First-principles data

Ir-193 Mossbauer data on Ce2Ir5B4 (space group Fmmm) was studied in r2SCAN, where its mean isomer shift against Ir metal equals 0.31 mm/s. Ir-193 Mossbauer data on Ti2VIr2CuAl2 (space group P-4m2) was studied in r2SCAN, where its mean isomer shift against Ir metal equals 1.07 mm/s. The 193Ir Mössbauer spectrum of Y3IrO6 (space group R-3) was studied in r2SCAN, where its mean isomer shift against Ir metal equals -2.04 mm/s. Ir-193 Mossbauer data on Sr2MgIr3Sb4 (space group P-4m2) was studied in r2SCAN, where its mean isomer shift against Ir metal equals -0.45 mm/s. Within r2SCAN, Ir-193 Mossbauer data on Mg2FeIr5B2 (space group P4/mbm) is found to have a mean isomer shift against Ir metal of -0.18 mm/s. Within r2SCAN, Ir-193 Mossbauer data on Ti4Ir3Zn (space group Fmmm) is found to have a mean isomer shift against Ir metal of 1.55 mm/s. Within r2SCAN, Ir-193 Mossbauer data on Sc2ZrIr3 (space group Cmmm) is found to have a mean isomer shift against Ir metal of 1.27 mm/s. Within r2SCAN, Ir-193 Mossbauer data on CoIr4Ga5 (space group P4/mmm) is found to have a mean isomer shift against Ir metal of -1.16 mm/s. Within r2SCAN, Ir-193 Mossbauer data on La2MgIr3Ge4 (space group P-4m2) is found to have a mean isomer shift against Ir metal of 0.31 mm/s. Within r2SCAN, Ir-193 Mossbauer data on ZrTiIr2As2 (space group Pm) is found to have a mean isomer shift against Ir metal of 0.42 mm/s. The 193Ir Mössbauer spectrum of Ru2Ir3 (space group C2/c) was studied in r2SCAN, where its mean isomer shift against Ir metal equals 0.50 mm/s. Within r2SCAN, Ir-193 Mossbauer data on Sr2Ir4Sn3Sb (space group P-4m2) is found to have a mean isomer shift against Ir metal of -0.26 mm/s.